Simulation summary

We ran MACE-MPA-0 (machine-learned potential) on Hg₃ZnSe₂Te₂ [R3m, No. 160] and found that its enthalpy of formation is -0.26 eV per atom.